- trigonal lithium hexafluorozirconate: B3LYP (remark: the highest polar mode's) zone-center transverse-optic mode frequency ω$_{TO}$ 486 1/cm